Relaxed structures from a DFT study of Al(N(CH3)2)3 adsorbed on Al/Ni-terminated NiAl(110) precovered with 2.4 dmap per nm²

They can include metastable forms and reference structures, such as a clean host or a free molecule. Learned potentials proposed many of the starting structures, and made any amorphous part.

A slab (Al57C26H66N7Ni56O4), relaxed in rev-vdW-DF2 with the first 56 atoms held:
216
Lattice="14.112 0 0 -4.704 11.6418 0 0 0 27.5" pbc="T T F"
Ni 0 0 6
Ni 7.056 0 6
Al 4.704 0.832 6
Al 11.76 0.832 6
Ni 2.352 1.663 6
Ni 9.408 1.663 6
Al 0 2.495 6
Al 7.056 2.495 6
Ni 4.704 3.326 6
Ni 11.76 3.326 6
Al 2.352 4.158 6
Al 9.408 4.158 6
Ni 0 4.989 6
Ni 7.056 4.989 6
Al -2.352 5.821 6
Al 4.704 5.821 6
Ni 2.352 6.652 6
Ni 9.408 6.652 6
Al 0 7.484 6
Al 7.056 7.484 6
Ni -2.352 8.316 6
Ni 4.704 8.316 6
Al 2.352 9.147 6
Al 9.408 9.147 6
Ni 0 9.979 6
Ni 7.056 9.979 6
Al -2.352 10.81 6
Al 4.704 10.81 6
Ni 3.528 0 8.037
Ni 10.584 0 8.037
Al 1.176 0.832 8.037
Al 8.232 0.832 8.037
Ni 5.88 1.663 8.037
Ni 12.936 1.663 8.037
Al 3.528 2.495 8.037
Al 10.584 2.495 8.037
Ni 1.176 3.326 8.037
Ni 8.232 3.326 8.037
Al -1.176 4.158 8.037
Al 5.88 4.158 8.037
Ni 3.528 4.989 8.037
Ni 10.584 4.989 8.037
Al 1.176 5.821 8.037
Al 8.232 5.821 8.037
Ni -1.176 6.652 8.037
Ni 5.88 6.652 8.037
Al 3.528 7.484 8.037
Al 10.584 7.484 8.037
Ni 1.176 8.316 8.037
Ni 8.232 8.316 8.037
Al -1.176 9.147 8.037
Al 5.88 9.147 8.037
Ni -3.528 9.979 8.037
Ni 3.528 9.979 8.037
Al 1.176 10.81 8.037
Al 8.232 10.81 8.037
Al 11.769 0.83 10.038
Ni 2.353 1.676 10.044
Al 7.099 2.51 10.045
Ni 4.71 3.317 10.025
Ni 11.753 3.304 10.044
Al 9.417 4.15 10.035
Ni -0.004 4.975 10.023
Ni 7.052 5.013 10.004
Al 4.702 5.836 10.036
Al 0.003 7.481 10.044
Ni 4.694 8.325 10.031
Al 2.361 9.158 10.023
Ni 0.013 10.016 10.034
Al -2.352 10.805 9.99
Ni 9.391 11.615 10.043
Ni 7.063 0.01 10.099
Al 4.711 0.842 10.081
Ni 9.429 1.658 10.138
Al -0.025 2.474 10.072
Al 2.357 4.163 10.071
Al 11.736 5.792 10.071
Ni 9.4 6.661 10.076
Al 7.022 7.472 10.053
Ni -2.388 8.281 10.054
Al 9.396 9.131 10.08
Ni 7.089 9.958 10.057
Al 4.726 10.827 10.075
Ni 2.375 6.669 10.152
Ni 5.96 1.693 11.924
Ni 3.622 4.965 11.928
Ni -1.183 6.616 11.933
Ni 1.202 8.405 11.892
Ni -3.483 10.011 11.897
Ni 3.489 9.961 11.94
Ni -1.258 11.629 11.905
Ni 10.718 0.019 11.962
Ni 12.827 1.612 12.018
Ni 1.179 3.304 11.958
Ni 8.319 3.373 11.964
Ni 10.548 4.875 11.985
Ni 5.739 6.666 12.009
Ni 8.194 8.258 11.99
Al 1.123 0.844 12.112
Al 5.934 4.161 12.098
Al 8.203 5.824 12.144
Al -1.158 9.128 12.076
Al 5.872 9.157 12.113
Al -1.184 4.12 12.163
Al 1.151 5.786 12.188
Al 8.315 0.824 12.322
Al 3.555 2.468 12.395
Al 10.613 7.478 12.394
Al 8.281 10.742 12.541
Al 1.16 10.832 12.472
Al 3.439 7.562 12.789
Al 10.594 2.426 13.243
O 2.121 6.336 13.704
O 9.076 1.367 13.998
Al 8.601 8.36 14.334
O 0.95 10.992 14.256
H -1.058 11.491 14.267
H 5.695 1.748 14.442
N 10.459 7.667 14.409
H 7.332 3.328 14.523
N 3.742 2.414 14.631
H 3.434 4.496 14.634
H 9.721 5.673 14.636
H -0.281 7.031 14.612
H -2.45 9.416 14.551
H 4.62 9.983 14.569
N 8.48 10.316 14.573
H -3.6 10.883 14.574
O 11.257 3.146 14.726
H 5.142 4.005 14.738
H 2.881 10.248 14.841
H 1.699 2.815 14.918
H 7.088 5.835 14.947
H 11.45 5.857 14.919
N 3.488 8.229 14.906
H 6.402 10.133 14.874
C -0.143 11.614 14.898
H 11.733 0.147 15.047
H 2.126 1.091 14.958
H -0.061 5.325 14.985
H 1.445 8.651 14.956
H 7.403 0.886 15.106
C 4.822 1.486 15.061
H -0.586 2.074 15.114
C 4.125 3.767 15.078
C 10.475 6.347 15.07
C 1.735 6.527 15.08
C -2.662 8.498 15.113
H -0.002 0.466 15.212
C 8.292 1.526 15.235
H -1.717 7.952 15.223
C 3.751 9.657 15.15
C 9.611 11.03 15.182
C 2.451 2.091 15.262
C 0.252 6.334 15.274
H 4.439 6.373 15.306
H 5.513 7.792 15.302
C 7.243 10.725 15.254
C 7.92 2.988 15.389
H 8.836 3.592 15.42
C 2.142 7.939 15.432
H -0.444 3.741 15.617
C 4.516 7.428 15.591
H 2.297 5.796 15.694
N 7.793 7.619 15.827
C -0.821 2.765 15.944
C 7.359 6.245 15.936
C 11.762 2.841 16.01
H 9.814 0.275 16.085
H 5.061 1.719 16.119
H -3.012 8.762 16.128
H -0.564 9.862 16.105
H 4.095 3.822 16.185
H 10.277 6.454 16.151
H 3.914 9.82 16.227
H -4.3 10.693 16.216
C -0.368 10.934 16.248
H 11.41 1.843 16.326
H 7.349 3.173 16.311
H -0.035 6.514 16.323
H 7.298 10.572 16.346
H 2.53 2.131 16.363
H 8.142 5.592 16.375
C 9.065 0.988 16.454
H 2.116 8.1 16.529
H 6.473 6.143 16.599
H 4.408 7.524 16.69
H -1.218 11.378 16.791
H 9.605 1.821 16.948
H 11.805 4.826 16.906
H 0.54 11.035 16.865
H 10.218 4.027 16.999
C 11.302 3.86 17.055
H 8.564 9.125 17.111
N -0.097 2.394 17.161
C 8.085 8.136 17.15
H 0.969 4.197 17.279
H 13.044 0.543 17.38
N 8.258 0.28 17.458
H 6.6 1.585 17.482
H 8.773 7.467 17.718
H 7.166 8.235 17.772
C 0.446 3.489 17.94
H 5.125 10.584 17.898
C 13.443 1.357 17.996
H 11.536 3.506 18.071
C 7.338 1.154 18.169
C 4.447 11.279 18.415
H -0.312 4.059 18.523
H 0.117 0.936 18.646
H 12.623 1.711 18.662
H 7.862 1.991 18.689
H 1.182 3.093 18.66
H 6.792 0.57 18.925
H 9.778 0.373 18.973
H 3.857 10.71 19.149

A slab (Al56C20H48N4Ni56O4), relaxed in rev-vdW-DF2 with the first 56 atoms held:
188
Lattice="14.112 0 0 -4.704 11.6418 0 0 0 27.5" pbc="T T F"
Ni 0 0 6
Ni 7.056 0 6
Al 4.704 0.832 6
Al 11.76 0.832 6
Ni 2.352 1.663 6
Ni 9.408 1.663 6
Al 0 2.495 6
Al 7.056 2.495 6
Ni 4.704 3.326 6
Ni 11.76 3.326 6
Al 2.352 4.158 6
Al 9.408 4.158 6
Ni 0 4.989 6
Ni 7.056 4.989 6
Al -2.352 5.821 6
Al 4.704 5.821 6
Ni 2.352 6.652 6
Ni 9.408 6.652 6
Al 0 7.484 6
Al 7.056 7.484 6
Ni -2.352 8.316 6
Ni 4.704 8.316 6
Al 2.352 9.147 6
Al 9.408 9.147 6
Ni 0 9.979 6
Ni 7.056 9.979 6
Al -2.352 10.81 6
Al 4.704 10.81 6
Ni 3.528 0 8.037
Ni 10.584 0 8.037
Al 1.176 0.832 8.037
Al 8.232 0.832 8.037
Ni 5.88 1.663 8.037
Ni 12.936 1.663 8.037
Al 3.528 2.495 8.037
Al 10.584 2.495 8.037
Ni 1.176 3.326 8.037
Ni 8.232 3.326 8.037
Al -1.176 4.158 8.037
Al 5.88 4.158 8.037
Ni 3.528 4.989 8.037
Ni 10.584 4.989 8.037
Al 1.176 5.821 8.037
Al 8.232 5.821 8.037
Ni -1.176 6.652 8.037
Ni 5.88 6.652 8.037
Al 3.528 7.484 8.037
Al 10.584 7.484 8.037
Ni 1.176 8.316 8.037
Ni 8.232 8.316 8.037
Al -1.176 9.147 8.037
Al 5.88 9.147 8.037
Ni -3.528 9.979 8.037
Ni 3.528 9.979 8.037
Al 1.176 10.81 8.037
Al 8.232 10.81 8.037
Al 11.775 0.829 10.025
Ni 2.369 1.665 10.043
Al 7.075 2.496 10.035
Ni 4.697 3.304 10.017
Al 9.411 4.158 10.038
Ni -0.006 4.986 10.041
Ni 7.04 5.008 10.005
Al 11.745 5.798 10.048
Ni 9.395 6.667 10.026
Ni -2.357 8.294 10.018
Ni 4.684 8.303 10.044
Ni 7.08 9.964 10.002
Al -2.346 10.789 10.035
Al 4.717 10.821 10.041
Ni -4.684 11.621 10.014
Ni 7.06 0 10.067
Al 4.71 0.822 10.075
Al 0 2.494 10.07
Al 2.352 4.151 10.059
Al 4.692 5.819 10.055
Ni 2.362 6.654 10.15
Al 0.009 7.478 10.07
Al 7.051 7.482 10.058
Al 2.359 9.142 10.058
Al 9.415 9.142 10.067
Ni 0.038 9.989 10.106
Ni 9.433 1.671 10.197
Ni 11.749 3.31 10.194
Ni 12.94 1.57 11.939
Ni 5.921 1.673 11.933
Ni 8.218 3.399 11.924
Ni 3.561 4.931 11.948
Ni 10.495 5.029 11.946
Ni -1.214 6.601 11.948
Ni 3.542 9.973 11.938
Ni -1.203 11.616 11.938
Ni 5.979 11.612 11.919
Ni 1.218 3.312 11.992
Ni 5.842 6.644 11.976
Ni 8.237 8.306 11.982
Ni 1.172 8.406 11.961
Ni -3.512 9.975 11.982
Al 1.174 0.817 12.133
Al 5.874 4.153 12.126
Al -1.203 9.115 12.129
Al 5.91 9.15 12.076
Al 1.161 5.763 12.211
Al 8.191 5.844 12.181
Al 10.582 7.49 12.185
Al 8.266 10.775 12.208
Al 8.265 0.812 12.271
Al -1.173 4.137 12.268
Al 3.553 2.439 12.465
Al 10.543 2.451 12.535
Al 3.622 7.541 12.64
Al 1.224 10.835 12.564
O 1.963 6.932 13.52
O 11.743 3.445 13.662
O 9.23 1.569 13.773
H -0.985 11.376 14.23
O 1.023 10.887 14.362
H 5.664 1.664 14.55
H 7.396 3.309 14.629
H 4.322 10.08 14.649
H 5.834 9.118 14.722
N 3.667 2.221 14.752
N 4.048 7.992 14.847
H 0.025 8.258 14.845
H 4.922 3.91 14.883
H 3.169 4.252 14.86
H -0.311 6.515 14.907
C -0.125 11.481 14.939
H 2.113 0.783 14.968
H 7.752 0.856 15.016
H -0.626 2.183 14.969
H 1.604 2.487 14.966
H -0.14 3.886 14.987
H 5.759 6.771 14.956
C 1.78 7.032 14.956
C 8.596 1.568 15.095
C 11.847 3.532 15.113
H 10.406 5.142 15.139
H 2.288 9.113 15.097
C 4.813 9.22 15.123
C 4.801 1.347 15.159
C 2.375 1.791 15.316
C 3.942 3.574 15.251
H -2.033 5.687 15.296
H 4.231 5.933 15.278
C 0.336 7.309 15.303
C 8.082 2.963 15.417
H 2.088 6.056 15.381
C 4.778 6.861 15.445
C 2.699 8.143 15.43
H 11.179 2.756 15.512
C -0.814 3.153 15.47
H 8.916 3.678 15.469
C 11.379 4.895 15.591
H 10.383 0.498 15.668
H -0.847 9.747 16.039
C 9.555 1.025 16.173
H 5.032 1.552 16.226
H 4.866 9.384 16.212
C -0.485 10.764 16.239
H 2.4 1.809 16.421
H 7.56 2.979 16.386
H 3.939 3.59 16.36
H 0.205 7.372 16.396
H 4.912 7.023 16.533
H 2.754 8.152 16.538
H 9.994 1.882 16.736
H 11.27 4.905 16.687
H -1.27 11.301 16.792
N -0.434 3.035 16.865
H 0.524 4.891 16.949
H 0.408 10.696 16.882
N 8.943 0.086 17.116
H 6.998 0.895 17.122
H 12.765 1.164 17.06
H 6.097 10.83 17.529
C 12.908 2.088 17.642
C -0.113 4.253 17.579
C 7.8 0.638 17.825
H 11.904 2.462 17.945
H -0.994 4.856 17.893
C 5.239 11.264 18.065
H 8.059 1.548 18.418
H 0.452 3.999 18.491
H 2.702 11.523 18.519
H -0.658 1.833 18.565
H 10.326 0.441 18.717
H 4.805 10.489 18.715
